DFT results

At the PET-OMat-S (machine-learned potential) level, LiVTe2 (P63/mmc) (remark: without LO-TO splitting) shows an ω_max(Γ) of 282 cm⁻¹.
According to PET-MAD-S 1.6 (machine-learned potential), CSi3 (P3m1) (remark: without LO-TO splitting) has an ω_max(Γ) of 822 cm⁻¹.
At the SevenNet-0 (machine-learned potential) level, RbKPtF6 (P312) (remark: without LO-TO splitting) shows an ω_max(Γ) of 561 cm⁻¹.
According to HSE, Cu2IrMg (P4/mmm) (remark: without LO-TO splitting) has an ω_max(Γ) of 316 cm⁻¹.
At the GGA-PBEsol level, TaMo4 (I4/m) (+2.4% biaxial strain in the (001) plane) (remark: without LO-TO splitting) shows an ω_max(Γ) of 242 cm⁻¹.
At the r²SCAN level, Zr4PdAu (I422) (in the unit cell of Zr4PdCu) (remark: without LO-TO splitting) shows an ω_max(Γ) of 259 cm⁻¹.
According to r²SCAN, Sn2Ge9Si (P3m1) (remark: without LO-TO splitting) has an ω_max(Γ) of 381 cm⁻¹.
According to SOGGA, RuB (P63/mmc) (remark: without LO-TO splitting) has an ω_max(Γ) of 573 cm⁻¹.